Simulation summary

compound; space group; system; method; remark; result
Na2SnCSbO7; P21/m; -; DFT (LDA); doubtful: it includes the strain energy of another functional's geometry; formation energy per atom -1.73 eV/atom
Ga2PAs; Cm; -; DFT-PBEsol; -; atomic volume 21.5 Å^3/atom
Ge3Si8C; Cm; -4.5% uniaxial strain along [100]; DFT-r2SCAN; -; atomic volume 19.4 Å^3/atom
HgMgH3F; Amm2; at 8 GPa; DFT-PBEsol; -; "a 2.999 Å; unit cell dimension b 6.101 Å; unit-cell parameter c 6.759 Å; volumetric mass density 6.632 g/cm3; nearest-neighbor distance averaged over all atoms 1.832 Å; shortest center-to-vertex distance in the H coordination polyhedron 1.734 Å"
B1 SiC; -; -; DFT (LDA); -; "DOS near EF (about ±0.2 eV) 0.134 states/eV per atom; relative energy E_rel (reference: R3m structure) 642.9 meV/atom"
BiLiO3; R3c; -; DFT-PBEsol; without LO-TO splitting; top zone-centre optical mode 613 cm-1
Ge9Si2C5; Pm; at 4 GPa; optB88-vdW; -; DOS near EF (about ±0.4 eV) 0.248 states/eV per atom
BeSiCS; -; two-dimensional structure; DFT-PBE; -; formation energy per atom 0.14 eV/atom